Calculated properties

[r2SCAN+rVV10] a-In18.6Zn14.9Sn7.9O58.6 (remark: a learned potential made the glass; this method failed its lab check; its conductivities tend to be low): harmonic (Allen-Feldman) thermal conductivity at 100 K = 0.451 W/m·K, harmonic (Allen-Feldman) thermal conductivity at 150 K = 0.589 W/m·K, harmonic (Allen-Feldman) thermal conductivity at 200 K = 0.684 W/m·K, harmonic (Allen-Feldman) thermal conductivity at 250 K = 0.748 W/m·K, harmonic (Allen-Feldman) thermal conductivity at 400 K = 0.844 W/m·K, harmonic (Allen-Feldman) thermal conductivity at 500 K = 0.872 W/m·K
[r2SCAN+rVV10] a-Hf36.2Al2.7O30.6N30.6 (remark: a learned potential made the glass; this method failed its lab check; its conductivities tend to be low): harmonic (Allen-Feldman) thermal conductivity at 600 K = 0.957 W/m·K
[r2SCAN+rVV10] amorphous germanium-arsenic-tellurium (34 at.% Ge, 28 at.% As and 38 at.% Te) (remark: a learned potential made the glass; this method failed its lab check; its conductivities tend to be low): harmonic (Allen-Feldman) thermal conductivity at 100 K = 0.143 W/m·K, harmonic (Allen-Feldman) thermal conductivity at 150 K = 0.150 W/m·K, harmonic (Allen-Feldman) thermal conductivity at 200 K = 0.153 W/m·K, harmonic (Allen-Feldman) thermal conductivity at 250 K = 0.155 W/m·K, harmonic (Allen-Feldman) thermal conductivity at 400 K = 0.157 W/m·K, harmonic (Allen-Feldman) thermal conductivity at 500 K = 0.157 W/m·K
[r2SCAN+rVV10] a-SiCN:H (22 at.% Si, 46 at.% C, 14 at.% N and 18 at.% H, 2.382 g/cc) (remark: a learned potential made the glass; this method failed its lab check; its conductivities tend to be low): harmonic (Allen-Feldman) thermal conductivity at 600 K = 1.31 W/m·K
[r2SCAN+rVV10] amorphous Al50La30Y13Ti7 oxide (remark: a learned potential made the glass; this method failed its lab check; its conductivities tend to be low): harmonic (Allen-Feldman) thermal conductivity at 100 K = 0.406 W/m·K, harmonic (Allen-Feldman) thermal conductivity at 150 K = 0.574 W/m·K, harmonic (Allen-Feldman) thermal conductivity at 200 K = 0.696 W/m·K, harmonic (Allen-Feldman) thermal conductivity at 250 K = 0.783 W/m·K, harmonic (Allen-Feldman) thermal conductivity at 400 K = 0.925 W/m·K, harmonic (Allen-Feldman) thermal conductivity at 500 K = 0.969 W/m·K
[r2SCAN+rVV10] a-Zr16.7Zn10.9Hf5.1Ta3.6O63.6 (remark: a learned potential made the glass; this method failed its lab check; its conductivities tend to be low): harmonic (Allen-Feldman) thermal conductivity at 100 K = 0.452 W/m·K, harmonic (Allen-Feldman) thermal conductivity at 150 K = 0.631 W/m·K, harmonic (Allen-Feldman) thermal conductivity at 200 K = 0.761 W/m·K, harmonic (Allen-Feldman) thermal conductivity at 250 K = 0.851 W/m·K, harmonic (Allen-Feldman) thermal conductivity at 400 K = 0.993 W/m·K, harmonic (Allen-Feldman) thermal conductivity at 500 K = 1.04 W/m·K
[r2SCAN+rVV10] a-Al19.2Ba15.9Hf6.7O58.2 (remark: a learned potential made the glass; this method failed its lab check; its conductivities tend to be low): harmonic (Allen-Feldman) thermal conductivity at 100 K = 0.310 W/m·K, harmonic (Allen-Feldman) thermal conductivity at 150 K = 0.412 W/m·K, harmonic (Allen-Feldman) thermal conductivity at 200 K = 0.483 W/m·K, harmonic (Allen-Feldman) thermal conductivity at 250 K = 0.533 W/m·K, harmonic (Allen-Feldman) thermal conductivity at 400 K = 0.616 W/m·K, harmonic (Allen-Feldman) thermal conductivity at 500 K = 0.642 W/m·K
[r2SCAN+rVV10] amorphous Ge48Te34Se18 (remark: a learned potential made the glass; this method failed its lab check; its conductivities tend to be low): harmonic (Allen-Feldman) thermal conductivity at 600 K = 0.171 W/m·K
[r2SCAN+rVV10] a-Bi19.3W6Nb4Ta4O66.8 (remark: a learned potential made the glass; this method failed its lab check; its conductivities tend to be low): harmonic (Allen-Feldman) thermal conductivity at 100 K = 0.276 W/m·K, harmonic (Allen-Feldman) thermal conductivity at 150 K = 0.362 W/m·K, harmonic (Allen-Feldman) thermal conductivity at 200 K = 0.425 W/m·K, harmonic (Allen-Feldman) thermal conductivity at 250 K = 0.471 W/m·K, harmonic (Allen-Feldman) thermal conductivity at 400 K = 0.547 W/m·K, harmonic (Allen-Feldman) thermal conductivity at 500 K = 0.571 W/m·K
[r2SCAN+rVV10] amorphous germanium-antimony-tellurium-selenium (9 at.% Ge, 17 at.% Sb, 10 at.% Te and 64 at.% Se) (remark: a learned potential made the glass; this method failed its lab check; its conductivities tend to be low): harmonic (Allen-Feldman) thermal conductivity at 100 K = 0.136 W/m·K, harmonic (Allen-Feldman) thermal conductivity at 150 K = 0.143 W/m·K, harmonic (Allen-Feldman) thermal conductivity at 200 K = 0.146 W/m·K, harmonic (Allen-Feldman) thermal conductivity at 250 K = 0.147 W/m·K, harmonic (Allen-Feldman) thermal conductivity at 400 K = 0.149 W/m·K, harmonic (Allen-Feldman) thermal conductivity at 500 K = 0.149 W/m·K
[r2SCAN+rVV10] amorphous C74H26 at 2.630 g/cm³ (remark: a learned potential made the glass; the glass is under strong stress; this method failed its lab check; its conductivities tend to be low): harmonic (Allen-Feldman) thermal conductivity at 600 K = 2.68 W/m·K
[r2SCAN+rVV10] amorphous Si33S67 (remark: a learned potential made the glass; this method failed its lab check; its conductivities tend to be low): harmonic (Allen-Feldman) thermal conductivity at 100 K = 0.163 W/m·K, harmonic (Allen-Feldman) thermal conductivity at 150 K = 0.194 W/m·K, harmonic (Allen-Feldman) thermal conductivity at 200 K = 0.213 W/m·K, harmonic (Allen-Feldman) thermal conductivity at 250 K = 0.227 W/m·K, harmonic (Allen-Feldman) thermal conductivity at 400 K = 0.247 W/m·K, harmonic (Allen-Feldman) thermal conductivity at 500 K = 0.253 W/m·K
[r2SCAN+rVV10] a-Al23Hf14.1O62.8 (remark: a learned potential made the glass; this method failed its lab check; its conductivities tend to be low): harmonic (Allen-Feldman) thermal conductivity at 600 K = 1.19 W/m·K
[r2SCAN+rVV10] amorphous antimony-selenium (39 at.% Sb and 61 at.% Se) (remark: a learned potential made the glass; this method failed its lab check; its conductivities tend to be low): harmonic (Allen-Feldman) thermal conductivity at 600 K = 0.181 W/m·K
[r2SCAN+rVV10] amorphous silicon-phosphorus-tellurium-sulfur (5 at.% Si, 15 at.% P, 50 at.% Te and 30 at.% S) (remark: a learned potential made the glass; the alloy has partly unmixed; this method failed its lab check; its conductivities tend to be low): harmonic (Allen-Feldman) thermal conductivity at 100 K = 0.128 W/m·K, harmonic (Allen-Feldman) thermal conductivity at 150 K = 0.135 W/m·K, harmonic (Allen-Feldman) thermal conductivity at 200 K = 0.139 W/m·K, harmonic (Allen-Feldman) thermal conductivity at 250 K = 0.140 W/m·K, harmonic (Allen-Feldman) thermal conductivity at 400 K = 0.142 W/m·K, harmonic (Allen-Feldman) thermal conductivity at 500 K = 0.143 W/m·K
[r2SCAN+rVV10] amorphous arsenic-selenium (6 at.% As and 94 at.% Se) (remark: a learned potential made the glass; this method failed its lab check; its conductivities tend to be low): harmonic (Allen-Feldman) thermal conductivity at 600 K = 0.138 W/m·K
[r2SCAN+rVV10] amorphous Hf65Si35 oxynitride with 50% N (remark: a learned potential made the glass; this method failed its lab check; its conductivities tend to be low): harmonic (Allen-Feldman) thermal conductivity at 100 K = 0.325 W/m·K, harmonic (Allen-Feldman) thermal conductivity at 150 K = 0.449 W/m·K, harmonic (Allen-Feldman) thermal conductivity at 200 K = 0.548 W/m·K, harmonic (Allen-Feldman) thermal conductivity at 250 K = 0.626 W/m·K, harmonic (Allen-Feldman) thermal conductivity at 400 K = 0.763 W/m·K, harmonic (Allen-Feldman) thermal conductivity at 500 K = 0.809 W/m·K
[r2SCAN+rVV10] amorphous Si82La12Al6 oxynitride with 48% N (remark: a learned potential made the glass; this method failed its lab check; its conductivities tend to be low): harmonic (Allen-Feldman) thermal conductivity at 600 K = 1.19 W/m·K
[r2SCAN+rVV10] a-Zr25.3Hf4Ti4O66.7 (remark: a learned potential made the glass; this method failed its lab check; its conductivities tend to be low): harmonic (Allen-Feldman) thermal conductivity at 100 K = 0.467 W/m·K, harmonic (Allen-Feldman) thermal conductivity at 150 K = 0.678 W/m·K, harmonic (Allen-Feldman) thermal conductivity at 200 K = 0.831 W/m·K, harmonic (Allen-Feldman) thermal conductivity at 250 K = 0.939 W/m·K, harmonic (Allen-Feldman) thermal conductivity at 400 K = 1.11 W/m·K, harmonic (Allen-Feldman) thermal conductivity at 500 K = 1.16 W/m·K
[r2SCAN+rVV10] amorphous Al80Si14Zr6 oxide (remark: a learned potential made the glass; this method failed its lab check; its conductivities tend to be low): harmonic (Allen-Feldman) thermal conductivity at 100 K = 0.510 W/m·K, harmonic (Allen-Feldman) thermal conductivity at 150 K = 0.806 W/m·K, harmonic (Allen-Feldman) thermal conductivity at 200 K = 1.04 W/m·K, harmonic (Allen-Feldman) thermal conductivity at 250 K = 1.21 W/m·K, harmonic (Allen-Feldman) thermal conductivity at 400 K = 1.49 W/m·K, harmonic (Allen-Feldman) thermal conductivity at 500 K = 1.59 W/m·K
[r2SCAN+rVV10] a-Si22.9Mg10.5Al4.1O62.5 (remark: a learned potential made the glass; this method failed its lab check; its conductivities tend to be low): harmonic (Allen-Feldman) thermal conductivity at 600 K = 1.19 W/m·K
[r2SCAN+rVV10] amorphous As29Ge16Si13Te42 (remark: a learned potential made the glass; this method failed its lab check; its conductivities tend to be low): harmonic (Allen-Feldman) thermal conductivity at 100 K = 0.121 W/m·K, harmonic (Allen-Feldman) thermal conductivity at 150 K = 0.126 W/m·K, harmonic (Allen-Feldman) thermal conductivity at 200 K = 0.128 W/m·K, harmonic (Allen-Feldman) thermal conductivity at 250 K = 0.129 W/m·K, harmonic (Allen-Feldman) thermal conductivity at 400 K = 0.131 W/m·K, harmonic (Allen-Feldman) thermal conductivity at 500 K = 0.131 W/m·K
[r2SCAN+rVV10] a-Ca15.5B15.1Al12.5O56.9 (remark: a learned potential made the glass; this method failed its lab check; its conductivities tend to be low): harmonic (Allen-Feldman) thermal conductivity at 100 K = 0.462 W/m·K, harmonic (Allen-Feldman) thermal conductivity at 150 K = 0.620 W/m·K, harmonic (Allen-Feldman) thermal conductivity at 200 K = 0.718 W/m·K, harmonic (Allen-Feldman) thermal conductivity at 250 K = 0.782 W/m·K, harmonic (Allen-Feldman) thermal conductivity at 400 K = 0.883 W/m·K, harmonic (Allen-Feldman) thermal conductivity at 500 K = 0.916 W/m·K
[r2SCAN+rVV10] a-Hf30.6La8.6O34N26.7 (remark: a learned potential made the glass; this method failed its lab check; its conductivities tend to be low): harmonic (Allen-Feldman) thermal conductivity at 100 K = 0.406 W/m·K, harmonic (Allen-Feldman) thermal conductivity at 150 K = 0.536 W/m·K, harmonic (Allen-Feldman) thermal conductivity at 200 K = 0.633 W/m·K, harmonic (Allen-Feldman) thermal conductivity at 250 K = 0.704 W/m·K, harmonic (Allen-Feldman) thermal conductivity at 400 K = 0.817 W/m·K, harmonic (Allen-Feldman) thermal conductivity at 500 K = 0.852 W/m·K